Calculated properties

Q: What does PBE0-D3(BJ)//ωB97X-D3(BJ) give for the gas-phase electron-impact dissociative ionization ZnCl(NiPr₂) + e⁻ → NiPr₂⁺ (rearranged) + ZnCl + 2e⁻ (remark: not checked against measurements)?
A: The minimum energy thermochemically required for the reaction at 0 K is 8.04 eV.

Q: What does r2SCAN-D4//ωB97X-D3(BJ) give for the gas-phase dissociative ionization e⁻ + CrO2Br2 → CrO2Br + Br⁺ + 2 e⁻ (remark: not checked against measurements; the double hybrid and the other functionals disagree)?
A: The minimum energy thermochemically required for the reaction at 0 K is 14.68 eV.

Task: estimate the PBE0-D3(BJ)//ωB97X-D3(BJ) result for dissociative electron attachment to gas-phase (LiH)2 yielding LiH⁻ and LiH (remark: not checked against measurements).
Answer: minimum energy thermochemically required for the reaction at 0 K 1.56 eV

Q: What does ωB97M-V//ωB97X-D3(BJ) give for the gas-phase dissociative electron attachment e⁻ + Ga(NEtMe)3 → Ga(NEtMe)2 + NEtMe⁻ (remark: not checked against measurements)?
A: The minimum energy thermochemically required for the reaction at 0 K is 2.58 eV.

Task: estimate the ωB97M-V//ωB97X-D3(BJ) result for dissociative ionization of gaseous Pd(OH)₂ by electron impact to give Pd(OH) + OH⁺ + 2 e⁻ (remark: not checked against measurements).
Answer: minimum energy thermochemically required for the reaction at 0 K 15.30 eV

Q: What does ωB97M-V//ωB97X-D3(BJ) give for dissociative electron ionisation of an isolated MoH₂Cl₄ molecule giving neutral MoH₂Cl₃, Cl⁺ and 2 outgoing electrons (remark: not checked against measurements; the neutral has a lower form)?
A: The minimum energy thermochemically required for the reaction at 0 K is 14.71 eV.

Q: What does B2GP-PLYP-D3(BJ)//ωB97X-D3(BJ) give for the gas-phase ion-pair formation e⁻ + GaH2(NHtBu) → GaH2⁻ + NHtBu⁺ (rearranged) + e⁻ (remark: not checked against measurements)?
A: The minimum energy thermochemically required for the reaction at 0 K is 7.64 eV.

Q: What does ωB97M-V//ωB97X-D3(BJ) give for the H-loss channel forming CClBr⁻ in DEA to gaseous CHClBr (remark: not checked against measurements)?
A: The minimum energy thermochemically required for the reaction at 0 K is 1.96 eV.

Q: What does B2GP-PLYP-D3(BJ)//ωB97X-D3(BJ) give for the gas-phase dissociative electron attachment e⁻ + pyrazine → C4H3N2⁻ (SMILES [c]1cnccn1) + H (remark: not checked against measurements)?
A: The minimum energy thermochemically required for the reaction at 0 K is 3.37 eV.

Q: What does r2SCAN-D4//ωB97X-D3(BJ) give for the gas-phase dissociative electron attachment e⁻ + CH3CF=CH2 → CH3CFCH + H⁻ (parent molecule: 2-fluoropropene) (remark: not checked against measurements)?
A: The minimum energy thermochemically required for the reaction at 0 K is 4.01 eV.

Task: estimate the ωB97M-V//ωB97X-D3(BJ) result for the gas-phase ion-pair formation e⁻ + Ni(CO)3(NMe3) → Ni(CO)3⁻ + NMe3⁺ + e⁻ (remark: not checked against measurements).
Answer: minimum energy thermochemically required for the reaction at 0 K 7.52 eV

Q: What does r2SCAN-D4//ωB97X-D3(BJ) give for the gas-phase dissociative electron attachment e⁻ + ReO2Cl2 → ReO2Cl⁻ + Cl (remark: not checked against measurements)?
A: The minimum energy thermochemically required for the reaction at 0 K is 1.11 eV.

Q: What does ωB97M-V//ωB97X-D3(BJ) give for dissociative ionization of gaseous ZnH(SiH₃) to ZnH⁺ + SiH₃ + 2e⁻ by electron impact (remark: not checked against measurements)?
A: The minimum energy thermochemically required for the reaction at 0 K is 10.80 eV.

Q: What does PBE0-D3(BJ)//ωB97X-D3(BJ) give for gas-phase dissociative attachment (e + SnCl(NH₂) → NH₂⁻ + SnCl) (remark: not checked against measurements)?
A: The minimum energy thermochemically required for the reaction at 0 K is 2.63 eV.

Task: estimate the ωB97M-V//ωB97X-D3(BJ) result for dissociative ionization of gaseous PCl₂(SH) by electron impact to give PCl₂ + SH⁺ + 2 e⁻ (remark: not checked against measurements).
Answer: minimum energy thermochemically required for the reaction at 0 K 13.05 eV

Task: estimate the PBE0-D3(BJ)//ωB97X-D3(BJ) result for the gas-phase dissociative ionization e⁻ + Zr(NH2)3(NMe2) → Zr(NH2)2(NMe2) + NH2⁺ + 2 e⁻ (remark: not checked against measurements).
Answer: minimum energy thermochemically required for the reaction at 0 K 15.17 eV

Task: estimate the CCSD(T)//ωB97X-D3(BJ) result for the gas-phase ion-pair process e⁻ + MoO₂Cl(OH) → MoO₂Cl⁺ + OH⁻ + e⁻ (remark: not checked against measurements; some of this molecule's thresholds have a large triples correction).
Answer: minimum energy thermochemically required for the reaction at 0 K 12.10 eV

Task: estimate the CCSD(T)//ωB97X-D3(BJ) result for the gas-phase dissociative ionization e⁻ + IrH3 → IrH2⁺ + H + 2 e⁻ (remark: not checked against measurements).
Answer: minimum energy thermochemically required for the reaction at 0 K 12.00 eV

Task: estimate the B2GP-PLYP-D3(BJ)//ωB97X-D3(BJ) result for the gas-phase dissociative electron attachment e⁻ + BMeCl2 → BCl2 + CH3⁻ (remark: not checked against measurements).
Answer: minimum energy thermochemically required for the reaction at 0 K 4.49 eV

Task: estimate the B2GP-PLYP-D3(BJ)//ωB97X-D3(BJ) result for the gas-phase dissociative electron attachment e⁻ + AsO2I → AsO2 + I⁻ (remark: not checked against measurements).
Answer: minimum energy thermochemically required for the reaction at 0 K -1.35 eV

Q: What does ωB97M-V//ωB97X-D3(BJ) give for the gas-phase ion-pair formation e⁻ + C2HF → C2F⁺ + H⁻ + e⁻ (parent molecule: fluoroacetylene) (remark: not checked against measurements)?
A: The minimum energy thermochemically required for the reaction at 0 K is 15.92 eV.

Task: estimate the B2GP-PLYP-D3(BJ)//ωB97X-D3(BJ) result for the gas-phase ion-pair formation e⁻ + InEt → In⁺ + C2H5⁻ + e⁻ (remark: not checked against measurements).
Answer: minimum energy thermochemically required for the reaction at 0 K 8.01 eV

Q: What does PBE0-D3(BJ)//ωB97X-D3(BJ) give for the gas-phase ion-pair formation e⁻ + GaMe2(iBu) → GaMe(iBu)⁺ + CH3⁻ + e⁻ (remark: not checked against measurements)?
A: The minimum energy thermochemically required for the reaction at 0 K is 8.82 eV.

Task: estimate the B2GP-PLYP-D3(BJ)//ωB97X-D3(BJ) result for the gas-phase dissociative ionization e⁻ + GaPhCl2 → GaCl2⁺ + Ph + 2 e⁻ (remark: not checked against measurements).
Answer: minimum energy thermochemically required for the reaction at 0 K 11.88 eV